Simulation summary

AlGaP2 [P3m1], (11-20) surface, 5.8 Å film
functional: PBEsol
ionization energy: 5.7 eV

cinnabar HgTe, vanadium replacing Hg, 1 of 12 replaced
functional: PBE
net spin moment of the cell: 3 μB
largest spin moment on one atom: 2.361 μB

MgCd3S4 [No. 11], (010) surface plane, 3.8 Å thick
functional: r2SCAN
theoretical smallest direct gap: 1.604 eV

Fe3Co2 [No. 69], (010) surface plane, 3.9 Å thick
functional: PET-OMat-S (machine-learned potential)
surface energy: 2.4 J/m2

InGaSSe [No. 160], ultrathin sheet, number of layers: 2
functional: LDA
theoretical smallest direct gap: 1.183 eV

cubic perovskite SrSiO3, Ga_Si, 1 of 8 replaced
functional: r2SCAN
lattice constant a: 3.696 Å
mean distance from the doped site to its 6 nearest neighbours: 1.974 Å
change in volume per atom: 2.762 %

V2RuCoSi2 [No. 31], (100) surface plane, 5.5 Å thick
functional: RPBE
remark: doubtful: it includes the strain energy of another functional's geometry
surface energy: 2.5 J/m2

Pt4GeSi [No. 12]
functional: r²SCAN+SOC
remark: doubtful: it includes the strain energy of another functional's geometry
formation energy: -0.5 eV/atom

SrLa2P2Cl2 [Cc], neutral P interstitial, 28-atom cell, from the pure elements
functional: PET-OMat-S (machine-learned potential)
formation energy: 1.2 eV

Pt2Se3Te [No. 156], ultrathin sheet, 1-layer-thick film
functional: PBE+D3(BJ)
remark: doubtful
electron affinity: 4.9 eV

NiCu [No. 12], (110) surface plane, 4.7 Å thick
functional: PBEsol
net magnetic moment: 0.2 μB/atom

TaWTe4 [No. 187], Sb_Te (next to 3 Ta), Sb doping level: 25%
functional: rev-vdW-DF2
remark: doubtful: the average over energy may be far from the value at the Fermi level itself, and can even change the other way
density of states within about 0.4 eV of the Fermi level: 0.449 states/eV per atom